ZnMoO4 (P2/c) by DFT (r2SCAN) -> crystal density 5.72 g/cc, energy relative to competing phases -26 meV/atom, cohesive energy Ec 5.06 eV/atom; vs experiment: ZnMoO4 (P-1): density = 4.34 g/cm³
Na₄BaO₃ (C2/m) by DFT (r2SCAN) -> crystal density 3.60 g/cc, cohesive energy Ec 3.52 eV/atom
LaZrTa5W3 (P4/nmm) by DFT (r2SCAN) -> crystal density 14.35 g/cc, energy relative to competing phases 63 meV/atom, cohesive energy Ec 7.34 eV/atom, electronic DOS g(EF) 0.99 per eV per atom
Mg₄O₃Cl₂ (P-3m1) by DFT (r2SCAN) -> crystal density 3.05 g/cc, cohesive energy Ec 4.53 eV/atom
KLuTiO4 (Pnma) by DFT (r2SCAN) -> crystal density 5.12 g/cc, energy relative to competing phases 54 meV/atom, cohesive energy Ec 6.23 eV/atom
Na2GeTeO6 (P21/c) by DFT (r2SCAN) -> crystal density 5.50 g/cc, cohesive energy Ec 4.11 eV/atom
LuOI (P4/nmm) by r²SCAN+D4 -> crystal density 7.67 g/cc, energy relative to competing phases -80 meV/atom
CaAlB₃O₇ (Cmme) by DFT (r2SCAN) -> crystal density 3.45 g/cc, energy relative to competing phases -5 meV/atom, cohesive energy Ec 6.63 eV/atom; vs experiment: density = 3.37 g/cm³ (johachidolite, measured specific gravity)